Simulation summary

MgCd4Te5 (space group R3m), self-trapped electron by r²SCAN+rVV10 (remark: no self-trapped carrier was found) -> trapping energy 0.00 eV
calcium selenogallate (space group #97), hole self-trapping by r²SCAN+rVV10 (remark: no self-trapped carrier was found) -> trapping energy 0.00 eV
WSeS (space group P-3m1), self-trapped hole by r²SCAN+rVV10 (remark: no self-trapped carrier was found) -> trapping energy 0.00 eV
spinel magnesium orthogermanate, electron self-trapping by r²SCAN (remark: no self-trapped carrier was found) -> trapping energy 0.00 eV
O5 Si1 Sr1 Ti1 (space group #15), hole self-trapping by r²SCAN -> trapping energy 0.89 eV, level above valence band 2.21 eV, distortion energy 1.32 eV, hopping barrier 0.38 eV
Be1 Se4 Zn3 (space group #215), hole self-trapping by r²SCAN (remark: no self-trapped carrier was found) -> trapping energy 0.00 eV
Au2 Ba1 O8 Sr4 (space group #139), hole self-trapping by r²SCAN -> trapping energy 0.27 eV, level above valence band 0.96 eV, distortion energy 0.69 eV, hopping barrier 0.10 eV
tin(IV) sulfide (space group #227), electron self-trapping by r²SCAN (remark: no self-trapped carrier was found) -> trapping energy 0.00 eV
PdB2O4 (space group I-42d), self-trapped hole by r²SCAN -> trapping energy 0.01 eV, level above valence band 0.35 eV, distortion energy 0.34 eV
Ba1 O3 Sr2 (space group #164), hole self-trapping by r²SCAN -> trapping energy 0.47 eV, level above valence band 1.35 eV, distortion energy 0.88 eV, hopping barrier 0.15 eV
wurtz-stannite Cu2MgSiS4, electron self-trapping by r²SCAN (remark: no self-trapped carrier was found) -> trapping energy 0.00 eV
Cd2 Mg1 S3 (space group #44), hole self-trapping by r²SCAN (remark: no self-trapped carrier was found) -> trapping energy 0.00 eV